Within the study of doping limits (r²SCAN, against HSE06's band edges), β-indium sulfide is found to have a CBM energy minus n-type Fermi-level pinning energy of -0.49 eV and a Fermi-level limit for hole doping, measured upward from the top of the valence band of 1.02 eV.